Calculated properties

r2SCAN+U+rVV10 gives SrMnI4 [C2/m, No. 12] a Mn 3d PDOS per atom integrated over occupied states of 5.3, a VBM-referenced center of mass of the occupied Mn 3d partial DOS of -3.74 eV, an I 5p PDOS per atom integrated over occupied states of 5.6 and a VBM-referenced center of mass of the occupied I 5p partial DOS of -1.45 eV.
r2SCAN gives Cu8GaGe2 [Immm] a magnitude of the Ge quadrupole coupling constant of 24.0 MHz and a highest Ge NQR frequency of 3.92 MHz.
r2SCAN predicts that Y3MgCo2 [P4/mmm] has a net spin moment of 0.22 μB/atom.
r2SCAN predicts that K3Cu2PdF9 [P4/mmm, No. 123] has a splitting between the top valence band and the next same-spin band of 0.00 eV.
r2SCAN predicts that CaLa2Pd [Cmcm, No. 63] has a Ca local moment of 0.04 μ_B, a La local moment of 0.11 μ_B and a Pd local moment of 0.03 μ_B.
r2SCAN shifted to the HSE06 gap gives MgSeO3·2H2O [P21/c, No. 14] a principal index of refraction at λ = 589 nm with vibration direction 17° from c of 1.64, a refractive index n along [010] at λ = 589 nm of 1.69 and a real part of the refractive index at 589 nm with the electric field 19° off the a axis of 1.71.
r2SCAN+rVV10 gives Cs2Li2PaTe4 [C2/m] a shear modulus G of 14.2 GPa, a Young modulus of 35.8 GPa, a Poisson's ratio of 0.26, a density of 5.28 g cm⁻³, a B of 24.7 GPa and a universal anisotropy index A^U of 0.26.
HSE06 gives C15H15F2N3O4S [P-1, No. 2] a calculated Eg (direct) of 2.93 eV and a calculated Eg^SOC of 2.91 eV.